crystal; space group; functional; index of refraction (GGA-PBEsol); optical birefringence from the PBEsol functional
KFeO2; Pna21; PBEsol, on the structure from r2SCAN+U, of the electrons alone; 2.507; 0.011
KFe3O5; R32; PBEsol, on the structure from r2SCAN+U, of the electrons alone, at long wavelengths; 3.754; 0.713
NaMgAs; Pnma; PBEsol, on the structure from HSEsol, of the electrons alone, at long wavelengths; 3.009; 0.070
Ra(N3)2; C2/m; PBEsol, on the structure from r2SCAN, of the electrons alone; 1.704; 0.492
Tl2PbHfSe4; C2/c; PBEsol, on the structure from r2SCAN+rVV10, of the electrons alone; 3.502; 0.129
CaCdSi2O4(OH)4; P1; PBEsol, on the structure from r2SCAN+rVV10, of the electrons alone; 1.781; 0.015